Q: What does rev-vdW-DF2 give for Ni(CH2CHCH)Cp adsorbed on Ni-terminated δ-Ni2Si(100) (axes b < a < c)?
A: The shortest bond from adsorbate Ni to surface Si is 2.33 Å, the shortest bond from adsorbate Ni to surface Ni is 2.58 Å, the shortest bond from adsorbate C to surface Ni is 1.90 Å, the shortest bond from adsorbate H to surface Ni is 1.77 Å, the longest Ni-C bond length within the adsorbate is 2.23 Å and the longest C-C bond length within the adsorbate is 1.48 Å.

Q: What does rev-vdW-DF2 give for NiCp(NO) adsorbed on Si-terminated NiSi2(111)?
A: The shortest bond from adsorbate Ni to surface Si is 2.19 Å, the shortest bond from adsorbate N to surface Si is 1.83 Å, the shortest bond from adsorbate N to surface Ni is 2.03 Å, the shortest bond from adsorbate O to surface Si is 1.73 Å, the longest Ni-C bond length within the adsorbate is 2.17 Å and the longest C-C bond length within the adsorbate is 1.45 Å.

Q: What does rev-vdW-DF2 give for Ni(cyclo[CCHCHCHCH]) adsorbed on Ni/Si-terminated NiSi(010) (axes b < a < c)?
A: The shortest bond from adsorbate Ni to surface Si is 2.18 Å, the shortest bond from adsorbate Ni to surface Ni is 2.41 Å, the shortest bond from adsorbate C to surface Si is 1.88 Å, the longest Ni-C bond length within the adsorbate is 2.21 Å and the longest C-C bond length within the adsorbate is 1.52 Å.